Simulation summary

Calculations on Mo on the Ru site ($\mathrm{Mo_{Ru}}$) in barium zirconium ruthenium oxide (Ba$_3$ZrRu$_2$O$_9$) (P6$_3$/mmc) (1 of 4 replaced) with DFT-r2SCAN (remark: doubtful) yield a total spin magnetic moment of the cell of 1.998 Bohr magnetons and a largest local magnetic moment (spin contribution) of 0.731 Bohr magnetons.
Calculations on a neutral Bi interstitial ($\mathrm{Bi_{i}}$) in barium rhodium bismuth oxide (BaRhBiO$_6$) (P312) (27-atom host supercell) with SCAN0 yield a total spin magnetic moment of the cell of 1 Bohr magnetons and a largest local magnetic moment (spin contribution) of 0.687 Bohr magnetons.
Calculations on Mg on the Ti site ($\mathrm{Mg_{Ti}}$) in cubic STO (Pm-3m) (1 of 7 replaced) with DFT-PBEsol (remark: doubtful: the moment doesn't fit the electron count, so bands are partly filled on this k-mesh) yield a total spin magnetic moment of the cell of 0.845 Bohr magnetons and a largest local magnetic moment (spin contribution) of 0.039 Bohr magnetons.
With DFT (LDA), we obtain for P on the S site ($\mathrm{P_{S}}$) in LaAsS (Pnma) (1 of 8 replaced) (remark: doubtful: the moment doesn't fit the electron count, so bands are partly filled on this k-mesh) a total spin magnetic moment of the cell of 0.860 Bohr magnetons and a largest local magnetic moment (spin contribution) of 0.464 Bohr magnetons.
With SCAN, we obtain for La substituting for Ta in M-YTaO4 (C2/c) (1 in 8) a total spin magnetic moment of the cell of 2 Bohr magnetons and a largest local magnetic moment (spin contribution) of 0.521 Bohr magnetons.
With DFT-r2SCAN, we obtain for Sn on the P site ($\mathrm{Sn_{P}}$) in Al$_5$P$_4$Sb (I-4) (1 of 16 replaced) a total spin magnetic moment of the cell of 1 Bohr magnetons and a largest local magnetic moment (spin contribution) of 0.154 Bohr magnetons.
Calculations on a neutral vacant P site ($\mathrm{Va_{P}}$) (site 5 of 8) in indium gallium aluminum phosphide (In$_3$Ga$_3$Al$_2$P$_8$) (Pm) (32-atom host supercell) with DFT-HSE06 (remark: doubtful) yield a total spin magnetic moment of the cell of 0.500 Bohr magnetons and a largest local magnetic moment (spin contribution) of 0.041 Bohr magnetons.
With DFT-PBEsol, we obtain for Ru on the Sc site ($\mathrm{Ru_{Sc}}$) (site 2 of 3) in B-type scandia (C2/m) (1 of 12 replaced) a total spin magnetic moment of the cell of 1 Bohr magnetons and a largest local magnetic moment (spin contribution) of 0.663 Bohr magnetons.
With DFT-PBEsol, we obtain for Bi on the Hf site ($\mathrm{Bi_{Hf}}$) in monoclinic hafnium molybdate (C2/c) (1 of 4 replaced) a total spin magnetic moment of the cell of 0.987 Bohr magnetons and a largest local magnetic moment (spin contribution) of 0.133 Bohr magnetons.
Calculations on Mo on the Zn site ($\mathrm{Mo_{Zn}}$) in zinc nitride (ZnN$_6$) (C2) (12.5% Mo-doped) with DFT-PBEsol yield a total spin magnetic moment of the cell of 2 Bohr magnetons.
Calculations on a neutral O vacancy (site 1 of 2) in Sr3MoO6 (R-3) (40-atom cell) with DFT-r2SCAN yield a total spin magnetic moment of the cell of 2 Bohr magnetons.
Calculations on Cd substituting for Si in Zn2SiO4 (I-42d) (1 in 4) with DFT-PBEsol yield a total spin magnetic moment of the cell of 1.999 Bohr magnetons and a largest local magnetic moment (spin contribution) of 0.294 Bohr magnetons.
Calculations on neutral interstitial H ($\mathrm{H_{i}}$) in InGaBP$_3$ (Cm) (36-atom host supercell) with DFT (LDA) (remark: doubtful: the moment doesn't fit the electron count, so bands are partly filled on this k-mesh) yield a total spin magnetic moment of the cell of 0.871 Bohr magnetons and a largest local magnetic moment (spin contribution) of 0.189 Bohr magnetons.
Calculations on a neutral Ge-on-N antisite ($\mathrm{Ge_{N}}$) (site 3 of 4) in ZnGa$_4$GeN$_6$ (Cm) (36-atom host supercell) with DFT-PBEsol (remark: doubtful) yield a total spin magnetic moment of the cell of 0.419 Bohr magnetons and a largest local magnetic moment (spin contribution) of 0.079 Bohr magnetons.
Calculations on Cd substituting for Sc in YSc2Al3N6 (P-3m1) (1 in 8) with r2SCAN+rVV10 (remark: doubtful: the moment doesn't fit the electron count, so bands are partly filled on this k-mesh) yield a total spin magnetic moment of the cell of 0.847 Bohr magnetons and a largest local magnetic moment (spin contribution) of 0.106 Bohr magnetons.
With r2SCAN+D3(BJ)-ATM, we obtain for Ga substituting for Mg in karrooite (MgTi2O5) (Cmcm) (1 in 6) a total spin magnetic moment of the cell of 1 Bohr magnetons and a largest local magnetic moment (spin contribution) of 0.088 Bohr magnetons.
Calculations on a neutral Hg vacancy in HgCr2O4 (I41/amd) (28-atom cell) with DFT-r2SCAN yield a total spin magnetic moment of the cell of 0.000 Bohr magnetons and a largest local magnetic moment (spin contribution) of 2.422 Bohr magnetons.
With DFT-PBEsol, we obtain for As on the P site ($\mathrm{As_{P}}$) in MgCrP$_2$O$_7$ (C2) (25% As-doped) a total spin magnetic moment of the cell of 8 Bohr magnetons and a largest local magnetic moment (spin contribution) of 3.258 Bohr magnetons.
With DFT-PBEsol, we obtain for Te on the Ir site ($\mathrm{Te_{Ir}}$) in arsenopyrite-type iridium pernitride (1 of 16 replaced) (remark: doubtful: the moment doesn't fit the electron count, so bands are partly filled on this k-mesh) a total spin magnetic moment of the cell of 0.506 Bohr magnetons and a largest local magnetic moment (spin contribution) of 0.075 Bohr magnetons.
With r2SCAN+rVV10, we obtain for Cd on the Ge site ($\mathrm{Cd_{Ge}}$) in monoclinic indium germanate (1 of 6 replaced) a total spin magnetic moment of the cell of 2 Bohr magnetons and a largest local magnetic moment (spin contribution) of 0.612 Bohr magnetons.
With DFT-PBEsol, we obtain for Bi substituting for Te in Mg2Cd2Se3Te (R3m) (1 in 4) (remark: doubtful: the moment doesn't fit the electron count, so bands are partly filled on this k-mesh) a total spin magnetic moment of the cell of 0.556 Bohr magnetons and a largest local magnetic moment (spin contribution) of 0.147 Bohr magnetons.
With r2SCAN+D3(BJ)-ATM, we obtain for a neutral As vacancy (site 3 of 3) in Al7P2As3Sb2 (R3m) (56-atom cell) (remark: doubtful: the moment doesn't fit the electron count, so bands are partly filled on this k-mesh) a total spin magnetic moment of the cell of 0.702 Bohr magnetons and a largest local magnetic moment (spin contribution) of 0.066 Bohr magnetons.
Calculations on N on the S site ($\mathrm{N_{S}}$) in MgCu$_2$SiS$_2$Se$_2$ (C2) (1 of 8 replaced) with AM05 (remark: doubtful) yield a total spin magnetic moment of the cell of 0.003 Bohr magnetons and a largest local magnetic moment (spin contribution) of 0.000 Bohr magnetons.
Calculations on Pd substituting for Al (site 2 of 3) in Al4CO4 (Cmc21) (1 in 24) with WC yield a total spin magnetic moment of the cell of 1 Bohr magnetons and a largest local magnetic moment (spin contribution) of 0.516 Bohr magnetons.